DFT results

Task: estimate the r2SCAN result for monoclinic TaCaF₇ (space group P2₁/m, no. 11).
Answer: E_above_hull 14 meV atom⁻¹, cohesive energy 5.58 eV/atom, density ρ 5.41 g/cc and formation enthalpy with spin-orbit coupling -3.776 eV/atom

Q: What does r2SCAN give for orthorhombic RhRuV₆ (space group Cmmm, no. 65)?
A: The cell volume per atom is 13.2 Å³ per atom.

Task: estimate the r2SCAN result for V2MoRu3 (space group P4/mmm).
Answer: fractional change in magnetic moment per fractional change in volume 10.3 and bulk modulus of elasticity 269 GPa

Task: estimate the r2SCAN result for tetragonal Al₂Pd₉Y (space group P4/mmm, no. 123).
Answer: formation energy -0.69 eV/atom